Calculated properties

When Sr2Pt7Al12 intermetallic (space group P-6) is calculated with RPBE (remark: +0.17 eV on another face), the CH3 adsorption energy (RPBE) is 0.38 eV.
We ran RPBE on the (11-21) facet of Gd3Ir2In4 intermetallic (space group P-6) and found that its CH3 adsorption energy (RPBE) is 0.50 eV.